First-principles data

1. amorphous HfO2 with 6.7×10¹⁴ OH/cm², reaction [C3H4F3S]* + HfCl4 → Cl* + [C3H4F3S]HfCl3 at a full inhibitor layer of CF3C2H4SH (bound by CF3C2H4SH + OH* → C3H4SF3* + H2O; 3.3 per nm²), less one molecule per cell,, simulation cell cross-section 1.19 nm²: r2SCAN+rVV10 (remark: not checked against measurements; from a constrained structure, not a true saddle; one patch of a glass that a learned potential made; the constraint may raise the top; the products lie above the transition state) TS energy relative to separated reactants 0.03 eV
2. TiN(111) fully covered by NH groups sitting where the next N atoms would be, tetrakis(ethylmethylamido)hafnium adsorbed, simulation cell cross-section 1.47 nm²: rev-vdW-DF2//r2SCAN+rVV10 (remark: not checked against measurements) molecular adsorption energy, E(surface + molecule) − E(surface) − E(molecule) -0.84 eV
3. amorphous SiO2 with 4.1×10¹⁴ OH/cm², reaction O-H* + Mn(iPr-amd)2 → O-Mn(iPr-amd)* + HiPr-amd (Mn(iPr-amd)2 = bis(N,N'-diisopropylacetamidinato)manganese) at a full inhibitor layer of (dimethylamino)trimethylsilane (bound by SiMe3(NMe2) + H* → SiC3H9* + C2H7N; 2.8 per nm²), less one molecule per cell,, 10 Pa gas pressure, 1.45 nm² cell: transition-state theory on rev-vdW-DF2//r2SCAN+rVV10 (remark: not checked against measurements; crowded by its periodic images; one patch of a glass that a learned potential made; the slab has a lower form; with estimated vibrations) Arrhenius activation energy at 250 °C, relative to the adsorbed state 0.73 eV, decadic logarithm of the rate coefficient in s⁻¹ for reaction out of the adsorbed state at 250 °C 3.2
4. (2×2)-O/Ru(0001) with 1/4 ML of O at hcp sites, reaction Hf(OtBu)4 → C16H35HfO4* + H* (by C-H scission, on the surface's metal atoms; Hf(OtBu)4 = tetrakis(tert-butoxo)hafnium), simulation cell cross-section 1.76 nm²: optB88-vdW//r2SCAN+rVV10 (remark: not checked against measurements; other bonds change too) reaction energy to the adsorbed products relative to the separated reactants (annealed surface) -1.74 eV
5. clean (110) facet of W, tetrakis(dimethylamido)hafnium adsorbed on a full inhibitor layer of pinacolborane (bound by HBpin → BC6H12O2* + ½ H2; 2.7 per nm²), less one molecule per cell,, simulation cell cross-section 1.48 nm²: r2SCAN+rVV10 nearest-neighbor distance from the molecule's H to surface W 2.47 angstrom, h(Hf) of the precursor above the uppermost heavy atom of the unperturbed layer 0.7 angstrom, adsorbate net charge from Bader analysis -0.03 e
6. bare Cu(100), HfCl4 adsorbed on a full inhibitor layer of butanethiol (bound by BuSH → C4H9S* + ½ H2; 5.9 per nm²), 1.01 nm² cell: r2SCAN+rVV10 (remark: not checked against measurements) molecular adsorption energy, E(surface + molecule) − E(surface) − E(molecule) -0.34 eV